{"formula": "bare NiSi(010), in the setting Pnma, whose b is the shortest axis", "case": "surface Si atom (bonded to 4 Ni, and to O of the adsorbate; level with the adsorbate-free surface's top heavy atom) beside intact adsorbed O2, coverage 0.89 per nm²", "xc": "r2SCAN+rVV10", "remark": "the thin slab distorts; the surface is metastable, as it has a lower form; at best metastable, as a reacted form is lower", "shortest Si-Ni bond distance [Å]": 2.27, "largest bonded Si–Ni distance [Å]": 2.36, "Si(surface)-O(adsorbate) bond distance [Å]": 1.70}